## hydroxylated monoclinic HfO2(-111) with 2.3 singly coordinated and 2.3 bridging OH groups per nm², one impact of a neutral 50 eV Ar atom, incident along the normal, aimed at a point 0.1 Å from the highest Hf atom, on a line that passes 1.78 Å from O 0.7 Å below the top and 0.10 Å from Hf 1.7 Å below the top, slab at 0 K, at the moment of the greatest force on the projectile
r2SCAN molecular dynamics results
remark: the pseudopotentials make the closest collision's repulsion too high; the total energy wasn't well conserved; one trajectory, not a mean
kinetic energy (KE) of the impinging particle: 0.68 eV

## gaseous Mg(OH)(OEt), name: ethoxo(hydroxo)magnesium
binary-encounter-Bethe (BEB) theory on Hartree-Fock orbitals with an ωB97M-V threshold results
remark: this method missed its lab check
σ_max (total electron-impact ionization): 11.7 Å²

## Cl at the coincidence boundary between Ru (0001) and WC-prototype TaN (0001) terminated by Ta, substituting on the most compressed Ru site, one solute atom per 1.01 nm², matched at 16:13 surface cells, rotated by 13.9°, TaN strained by 2.2% and 2.2%
DFT-r2SCAN results
remark: not checked against measurements; an idealized interface, with no sites tried inside the TaN
E_seg vs. substitutional solute in bulk Ru (E_seg < 0: segregation favored): -0.55 eV

## the reactant complex of the gas-phase reaction MoCl5 + SiH3OH → Mo(OSiH3)Cl4 + HCl, doublet; second reactant: a molecular model of a lone silanol, in its smallest model; surface modeled: silica
r2SCAN-D4//ωB97X-D3(BJ) results
remark: not checked against measurements
relative enthalpy ΔH at 298 K (isolated reactants taken as zero): -52.8 kJ/mol

## Ga2O3 with an amorphous structure, O atom (bonded to 3 Ga; 2.53 Å from the defect) at an O vacancy holding one H (charge -1; as H on metal; the missing O was bonded to 3 Ga; nearest metals Ga at 1.6 Å, Ga at 1.9 Å, Ga at 2.1 Å, Ga at 3.2 Å and Ga at 3.4 Å)
DFT-r2SCAN results
remark: such values missed their lab check; a learned potential made the glass; metals trap two of the electrons
¹⁷O quadrupole coupling constant (C_Q): 6.65 MHz
quadrupolar asymmetry parameter η_Q: 0.39

## reaction Ru(C6H6)* → Ru(cyclo[CCHCHCHCHCH])* + H* on Ru(0001)
harmonic transition-state theory on r2SCAN+rVV10//rev-vdW-DF2 results
remark: the same calculation in rev-vdW-DF2 missed its lab check on barriers; an adsorbate's ring lies on the surface, and has nearly left its metal
log10(k_rev/s⁻¹) at 300 °C, per site at unit coverages: 0.5

## α-AlF3(01-12) at its sixfold site, reaction Al(acac)2* + F* + Hacac(g) → Al(acac)3* + HF(g) at a top Al atom (originally bonded to 6 F), 1.92 nm² cell
r2SCAN+rVV10 results
remark: not checked against measurements; a state may be metastable; crowded by its periodic images
ligand-uptake reaction energy: 0.87 eV

## amorphous Ga-Zn-O with Ga:Zn = 2:1, Ga atom (bonded to 4 O; 3.01 Å from the defect) at interstitial H (charge -1; as a hydroxyl; nearest metals Ga at 2.5 Å, Zn at 2.5 Å, Zn at 2.5 Å, Ga at 3.0 Å and Ga at 3.0 Å)
LAK on r2SCAN geometries results
remark: such values missed their lab check; a learned potential made the glass; metals trap two of the electrons; includes a lasting rearrangement of the glass
quadrupole interaction constant C_Q of the ⁷¹Ga nucleus: -13.8 MHz

## Dy2O3 in Ia-3, vanadium (V, which isn't a vacancy) on Dy's site, on the 24d site with 6 O neighbours at a mean 2.28 Å, in the growth that favours it most, with chemical potentials relative to the elements of -0.04 eV for V and -2.58 eV for Dy
r2SCAN with HSE06 band edges results
remark: the guest's 4f shell is frozen; not checked against measurements
charge-state +2 formation energy (E_F at the VB maximum): -3.93 eV
charge-state +1 formation energy (E_F at the VB maximum): -1.66 eV
charge-state 0 formation energy (E_F at the VB maximum): 1.28 eV
charge-state -1 formation energy (E_F at the VB maximum): 5.66 eV
charge-state -2 formation energy (E_F at the VB maximum): 11.43 eV
charge-state -3 formation energy (E_F at the VB maximum): 17.32 eV

## amorphous HfO2/amorphous In2O3 heterostructure, O atom (bonded to 1 O at 1.44 Å, 2 Hf at 2.25 to 2.37 Å and 1 La at 2.47 Å; bonded to the added La; 2.4 Å into the amorphous HfO2 from the interface) at an O vacancy with 2 La in place of 2 Hf beside it (charge +2; 1.5 Å into the amorphous HfO2 from the interface) in a stack
r2SCAN ΔSCF on HSE06 geometries results
remark: atoms' shifts narrowly missed their lab check; one small model of the interface; includes a wider rearrangement of the stack
O 1s CLS vs. the same atom with the defect absent: 3.00 eV

## interfacial Zr at coincident Cu(001)/TiN(001), substitutional solute on the Cu sublattice at 3.0 Å from the interfacial plane, 0.83 nm² per solute, 13:9 supercell matching, rotation 33.7°, in-plane strain in TiN of 1.5% and 1.5%
DFT-r2SCAN results
remark: not checked against measurements; an idealized interface, with no sites tried inside the TiN
E_seg vs. substitutional solute in bulk Cu (E_seg < 0: segregation favored): -1.18 eV

## a bilayer of WSiGeN4 (N-Si-N-W-N-Ge-N from the bottom) on WSi2N4 with its upper layer shifted 7/12 of the cell's long diagonal from AbBcBbA AbBcBbA stacking, sites lettered from the bottom, anions in capitals, strained to a common lattice, AbBcBbA BcCaCcB is at 1/3
r2SCAN+rVV10 results
remark: not checked against measurements
energy relative to AbBcBbA BcCaCcB stacking: 7.44 meV per unit cell
interlayer distance between facing atomic planes: 3.039 Å
Δφ (electrostatic potential in vacuum, above minus below): -649.6 mV

## amorphous In-Zn-O with In:Zn = 5:1, O atom (neighbours In at 2.08 Å (which has 5 O), In at 2.11 Å (5 O), In at 2.27 Å (6 O), In at 2.27 Å (5 O)), defect-free, melt-quenched sample 2, broadened by 1 eV, energy scale aligned to the experimental peak of ZnO
r2SCAN with a full core hole results
remark: such values missed their lab check; a learned potential made the glass
onset energy of the oxygen K-edge NEXAFS spectrum at the 0.25 Mb level: 531.77 eV
spectral centroid E_c of the oxygen K-edge absorption in the range 528 to 548 eV: 538.37 eV
O K-edge NEXAFS peak position (1st of 3): 533.7 eV
energy of the 2nd of 3 peaks in the O K-edge XANES: 535.8 eV
energy of the 3rd of 3 peaks in the O K-edge XAS spectrum: 537.9 eV

## initially clean SrO-terminated tetragonal SrTiO3(001) slab with 2.5 HBr per square nanometre adsorbed, removal of one surface atom as SrBr2(g), 1.21 nm^2 surface supercell
r2SCAN+rVV10 results
remark: not checked against measurements; an upper bound
lowest-energy removal cost among the sites examined, any ligands taken off the surface: 4.49 eV

## amorphous InGaZnO4 of low density (4.75 g/cm³), O atom (bonded to 1 In and 3 Zn; 3.64 Å from the defect) at interstitial H (charge +1; as a hydroxyl; nearest metals Ga at 2.4 Å, Zn at 2.6 Å, In at 2.7 Å, Ga at 3.2 Å and Zn at 3.3 Å)
DFT-r2SCAN results
remark: such values missed their lab check; a learned potential made the glass; includes a lasting rearrangement of the glass
¹⁷O quadrupole coupling constant (C_Q): -2.90 MHz
quadrupolar asymmetry parameter η_Q: 0.58

## the reaction AlH3F* → AlH2F* + H* on Al/Ru-terminated RuAl(110)
harmonic transition-state theory on rev-vdW-DF2 results
remark: this method missed its lab check on barriers; the barrier may be too low, as DFT didn't follow the whole path
log10(k_f/s⁻¹) at 200 °C: 12.8
log10(k_f/s⁻¹) at 300 °C: 12.9
log10(k_f/s⁻¹) at 400 °C: 12.9
log10(k_rev/s⁻¹) at 300 °C, per site at unit coverages: 3.7

## hexagonal La2O3 in P-3m1, Ni dopant on a La site, charge -2, spin 1/2, about C1 symmetry, nucleus: Ni with 3 O at 1.94 to 2.10 Å and 2 La at 3.00 to 3.02 Å, part of the defect and with the most spin
r2SCAN on HSE06 geometries results
N↑ − N↓ in the atom's Voronoi cell: 0.944 electrons

## gas-phase dissociative ionization e⁻ + LaEt3 → LaEt2⁺ + C2H5 + 2 e⁻
r2SCAN-D4//ωB97X-D3(BJ) results
remark: not checked against measurements
reaction threshold energy from thermochemistry at 0 K: 7.12 eV

## amorphous In-Zn-O with In:Zn = 1:5, O atom (bonded to 1 In and 2 Zn; 2.82 Å from the defect) at interstitial H (charge -1; as H on metal; nearest metals Zn at 1.7 Å, Zn at 1.7 Å, Zn at 2.1 Å, Zn at 2.6 Å and In at 3.1 Å)
DFT-r2SCAN results
remark: such values missed their lab check; a learned potential made the glass; usually not the lowest form at this charge
¹⁷O quadrupole coupling constant (C_Q): -3.08 MHz
quadrupolar asymmetry parameter η_Q: 0.81

## zincblende GaP in F-43m, interstitial Al, N_defect = 1e20 cm^-3, charge state +1, free-carrier scattering omitted
HSE06 (partly with r2SCAN force constants) + T-matrix and Boltzmann transport results
remark: the same calculation in r2SCAN missed its lab check on dopants that give free carriers; the defect's scattering is probably a little low; may not be converged in the phonon mesh
k_L (T = 200 K): 51.7 W/m-K
k_L (T = 400 K): 28.1 W/m-K
k_L (T = 600 K): 20.2 W/m-K

## cubic Mo in Im-3m, Mn_Mo-O_i pair, pair at 1.88 Å in a cell of 108 lattice sites, no bridging host atoms, 5 Mo in the first shell of O
PBEsol on rescaled r2SCAN geometries results
remark: not checked against measurements; the functionals find different magnetic states
pair binding energy (positive when binding is favorable): 0.946 eV

## cubic ZrN in Fm-3m, free-standing (111) slab, 3.04 nm thick,, 23 atomic layers, both faces Zr-terminated, in a competing nonmagnetic state
RPBE on rescaled r2SCAN geometries results
remark: not checked against measurements; functionals differ widely on its moments; another spin state competes
ballistic conductance per unit area along [10-1] at 300 K: 0.702 ×10¹⁵ S/m²
ballistic conductance per unit area along [1-21] at 300 K: 0.704 ×10¹⁵ S/m²

## MgZn7Se8 in F-43m, Mo on Zn's site, an ordered alloy, on the 4b site with 4 Se neighbours at a mean 2.47 Å
DFT-HSE06 results
nearest-neighbour distance d_NN of Mo (neighbour: Se), charge +2: 2.44 Å
Mo dopant offset from the lattice site at q = +2: 0.04 Å
nearest-neighbour distance d_NN of Mo (neighbour: Se), charge +1: 2.49 Å
Mo dopant offset from the lattice site at q = +1: 0.11 Å
nearest-neighbour distance d_NN of Mo (neighbour: Se), charge 0: 2.55 Å
Mo dopant offset from the lattice site at q = 0: 0.05 Å

## TiN(111), with a full layer of NH in the places of the next N, F atom (bonded to Ti of the surface) of reacted NF3 (split into F2HN (with H from the slab, with no bond to the surface) and F (on Ti)), coverage 1.08 per nm²
r2SCAN ΔSCF on r2SCAN+rVV10 geometries results
remark: its lab check passed, but had no case like this; an idealized termination; other products may be lower
E_B(F 1s) (E_F = 0, calibrated to one experimental line): 685.06 eV